Calculated properties

Al3MoSc2 (R-3m, No. 166), substitutional Hf on the Sc site, 1/16 substitution | r²SCAN+D3(BJ)-ATM | density of states N(E) averaged over approximately E_F ± 0.4 eV 0.661 states/eV per atom
Ba3Se3SrTe (Immm, No. 71) | PET-OMAD-S (machine-learned potential) | bulk modulus B_0 37 GPa
CoPt5Cu4 (P4/mmm), (101) surface, 10.8 Å film | EAM (force field) (remark: doubtful: the cells may differ in a second way, such as a distortion that only some of them made, so their differences needn't come from the stated change) | specific surface energy 2.59 J/m2
Co5Mo (P-62m, No. 189) | EAM (force field) | volume 11.9 Å3/atom
AgAuIn2Nb2 (Amm2, No. 38) | LDA (remark: doubtful: it includes the strain energy of another functional's geometry) | energy relative to the composition-weighted average of NbAuIn and NbAgIn in their P63/mmc forms -0.113 meV/atom
MoNb5 (P4/mmm, No. 123), (110) facet, 6.9 Å thin film | r2SCAN | work function Φ 4.61 eV
Fe3Pt4Ti2 (C2/m, No. 12), (001) facet, 7.7 Å thin film | BEEF-vdW | net spin moment 0.93 μB/atom
MnRhSb (F-43m), (110) surface, 8.5 Å film | WC (remark: doubtful: it includes the strain energy of another functional's geometry) | specific surface energy 1.40 J/m2
AlZr4 (I4/m, No. 87) | EAM (force field) (remark: without LO-TO splitting) | ω_max(Γ) 201 cm⁻¹
BiPd2Sr (Pmmn, No. 59) | r2SCAN | unit-cell edge length a 4.786 Å | b 7.163 Å | unit-cell edge length c 5.734 Å | density 8.606 g/cm³ | average nearest-neighbor distance 2.861 Å | average bond length from Bi to its 6 closest atoms 2.820 Å
Pb5SSe2Te2 (I4mm, No. 107), (010) facet, 9.3 Å thin film | HISS | theoretical E_g 1.25 eV
Mn2Si2Y (I4/mmm, No. 139), (100) facet, 7.7 Å thin film | TM | density of states N(E) averaged over approximately E_F ± 0.2 eV 0.573 states/eV per atom | spin polarisation near the Fermi level -3.30 % | maximum local spin moment 2.889 μ_B
Pb2SSe (P4/nmm, No. 129), neutral Se antisite on the S site, pure-element reservoirs, 32-atom supercell | r2SCAN | E_f 0.01 eV
DyIn2Ni (Cmcm, No. 63), (001) facet, 3.7 Å thin film | r2SCAN | specific surface energy 1.26 J/m2
Ta3NbZn4 (I4mm) | r²SCAN+D3(BJ)+SOC | volume 16.3 Å3/atom
La2Pd3Zn6 (P-62m, No. 189), (10-10) facet, 19.8 Å thin film | r²SCAN+SOC (remark: doubtful: it includes the strain energy of another functional's geometry) | specific surface energy 1.12 J/m2